| formula | space group | system | method | work function [eV] |
|---|---|---|---|---|
| Al₃IrLa | - | (100) slab, around 9 angstroms thick, outermost aluminum swapped out for germanium | HSE06 | 4.0 |
| Ca₂Ga₆Y(10-10) surface | No. 191 | 6.3 Å thick film | PBEsol | 3.9 |
| Fe2Co3 | - | (0001) film, about 10 Å thick ({111} on the underlying cubic axes), with Mn for the outermost Fe | LDA | 5.6 |
| NiSi₂Zr₂(010) surface | No. 12 | 3.9 Å thick film | r2SCAN | 4.2 |
| HfS₂Se₂Zr | - | Bi_Zr in a sheet, 25% Bi doping | LDA | 6.4 |
| FPRuSr(100) surface | No. 129 | 6.0 Å thick film | r2SCAN+SOC | 3.5 |
| C54 Al₂Ru(100) surface | - | 3.5 Å thick film | PBEsol | 3.8 |
| LaPdNiGe2 | P4/nmm | (100) surface, 6.3 Å film | PBEsol | 3.9 |